{"compound": "tetragonal Sc₇Sn₃N₂", "space_group": "I4/mmm", "method": "r2SCAN", "bulk modulus [GPa]": 97}
{"compound": "BaRh2Ga2", "space_group": "I4/mmm", "system": "(001) surface", "method": "r2SCAN", "surface energy [J/m²]": 0.85}
{"compound": "K2SnSe3", "space_group": "P-1", "method": "r2SCAN", "shear modulus [GPa]": 7, "Young's modulus [GPa]": 19}
{"compound": "tetragonal ordered Ta₀.₂Nb₀.₈C", "space_group": "I4/m", "method": "Meep, on r2SCAN", "wire-grid extinction ratio at 365 nm [dB]": 26.4, "wire-grid transmittance at 365 nm [%]": 66}
{"compound": "rhombohedral Sr₃Al₂O₆", "space_group": "R3̄", "method": "PBE0", "formation energy [eV per atom]": -3.03, "measured": "Sr3Al2O6 (Pa-3): formation enthalpy = -844.79 kcal/mol (298 K)"}
{"compound": "hexagonal Ti₃GeN₂", "space_group": "P6₃/mmc", "method": "anisotropic Eliashberg theory in r2SCAN", "superconducting temperature by anisotropic Eliashberg theory in r2SCAN, with any correction for spin-orbit coupling [K]": 3.6}
{"compound": "rhombohedral K₄BeP₂", "space_group": "R3̄m", "method": "HSE06+D3", "calculated band gap [eV]": 2.06}
{"compound": "tetragonal Mn₂Al", "space_group": "I4/mmm", "method": "r2SCAN+rVV10", "net magnetic moment [μB per atom]": 0.00}
{"compound": "monoclinic LaY₃Sc₄O₁₂", "space_group": "Pm", "method": "r2SCAN", "formation energy [eV per atom]": -3.84}
{"compound": "triclinic AgMn₂(PO₄)₂", "space_group": "P1̄", "method": "r2SCAN+U", "bulk modulus [GPa]": 78}
{"compound": "monoclinic Li₅NbO₅", "space_group": "C2/m", "method": "HSE06", "volume [Å³ per atom]": 9.8}
{"compound": "cubic BeO", "space_group": "F4̄3m", "method": "r2SCAN", "bulk modulus [GPa]": 225, "measured": "BeO (P63mc): bulk modulus = 220.1 GPa (adiabatic)"}
{"compound": "rhombohedral Bi₁₀Te₃", "space_group": "R3̄m", "method": "r2SCAN+rVV10", "volume [Å³ per atom]": 35.3}
{"compound": "Cu2GaBS4", "space_group": "I-4", "method": "r2SCAN+rVV10", "formation energy [eV per atom]": -0.58}
{"compound": "Th3Pt", "space_group": "Pnma", "method": "r2SCAN", "net magnetic moment [μB per atom]": 0.00}
{"compound": "chalcopyrite ZnGeP₂", "space_group": "I4̄2d", "method": "r2SCAN+rVV10", "formation energy [eV per atom]": -0.28, "measured": "formation enthalpy = -96.7 kJ/mol"}
{"compound": "tetragonal Ag₃Ga₃SiSe₈", "space_group": "P4̄", "system": "temperature: 300", "method": "Boltzmann equation in the hybrid HSE06", "mean lattice thermal conductivity at 300 K by the Boltzmann equation in HSE06 [W/(m K)]": 1.14, "lattice thermal conductivity in its worst direction at 300 K by the Boltzmann equation in HSE06 [W/(m K)]": 1.03, "ratio of the best direction's lattice thermal conductivity to the worst's at 300 K by the Boltzmann equation in HSE06": 1.16, "mean width of the phonons, as a share of their frequency, at 300 K by the Boltzmann equation in HSE06 [%]": 3.63, "share of the lattice thermal conductivity that is tunnelling between modes at 300 K by the Boltzmann equation in HSE06 [%]": 11.02}
{"compound": "MnRhAs", "space_group": "P-62m", "method": "r2SCAN, from the optical spectrum", "plasma energy of the free electrons [eV]": 2.44}
{"compound": "tetragonal Sr₃AlO₄F", "space_group": "I4/mcm", "method": "strained cells' levels (r2SCAN, without spin-orbit coupling)", "electrons' deformation potential [eV]": 6.1}
{"compound": "monoclinic InNbO₄", "space_group": "P2/c", "method": "HSE06", "complexity factor of the electrons in HSE06": 2.3, "electron mass in HSE06, in the lightest direction [mₑ]": 1.03, "electron mass in HSE06, in the heaviest direction [mₑ]": 1.73, "least vertical distance from the electrons' band to the next, near its edge, in HSE06 [eV]": 0.10, "assured complexity factor of the electrons in HSE06": 2.1, "assured density-of-states mass of the electrons in HSE06 [mₑ]": 2.04}
{"compound": "half-Heusler TiNiSn(210) surface", "space_group": "F4̄3m", "system": "nonmagnetic calculation", "method": "r2SCAN+rVV10", "surface energy [J/m²]": 2.39}
{"compound": "monoclinic La₂Rh₂Ge", "space_group": "C2/c", "method": "r2SCAN", "resistivity at 300 K of a square wire 8 nm wide in r2SCAN, with any correction for spin-orbit coupling [μΩ cm]": 173.1, "Drude lifetime of the electrons at 300 K in r2SCAN, with any correction for spin-orbit coupling [fs]": 3.8, "phonon-limited resistivity at 77 K by Ziman's formula in r2SCAN, with any correction for spin-orbit coupling [μΩ cm]": 44.85, "plasma energy in r2SCAN, with any correction for spin-orbit coupling [eV]": 2.53, "rise of the phonon-limited resistivity with temperature at 300 K in r2SCAN, with any correction for spin-orbit coupling [% per K]": 0.341, "ratio of the highest to the lowest resistivity by direction": 1.67}
{"compound": "Ti4MnBi2", "space_group": "I4/mcm", "method": "r2SCAN+rVV10", "density [g/cm³]": 7.99, "energy above competing phases [meV/atom]": -79, "cohesive energy [eV/atom]": 4.34, "states at Fermi level [per eV per atom]": 0.40}
{"compound": "YZrGa3", "space_group": "Cmcm", "system": "(111) surface", "method": "r2SCAN", "surface energy [J/m²]": 1.39}